[PET-OMATPES scaled to r2SCAN, in a cluster expansion on structures that the potential relaxed and DFT didn't] ScNi4In (space group F-43m), pair: In Sc: DFT-scaled disordering temperature from a machine-learning potential's cluster expansion = 3640 K, temperature at which the structure becomes fully disordered in a machine-learning potential's cluster expansion, rescaled to DFT = 3720 K, antisite defect fraction x_AS(1000 K) from a DFT-scaled MLFF cluster expansion = 0.0 %, chemical ordering energy from a cluster expansion fitted to a machine-learning potential and rescaled to DFT = 69 meV per atom
[PET-MAD scaled to r2SCAN+rVV10, in a cluster expansion on structures that the potential relaxed and DFT didn't] chalcopyrite Ga2SbAs, pair: As Sb: DFT-scaled disordering temperature from a machine-learning potential's cluster expansion = 280 K, temperature at which the structure becomes fully disordered in a machine-learning potential's cluster expansion, rescaled to DFT = 290 K, antisite defect fraction x_AS(1000 K) from a DFT-scaled MLFF cluster expansion = 49.9 %, chemical ordering energy from a cluster expansion fitted to a machine-learning potential and rescaled to DFT = 9 meV per atom